## KBiTeO$_{6}$ (space group P312, trigonal)
r²SCAN results
mass density: 5.20 g cm⁻³
ΔE vs. competing phases: 40 meV atom⁻¹
cohesive energy (E$_{coh}$): 3.71 eV per atom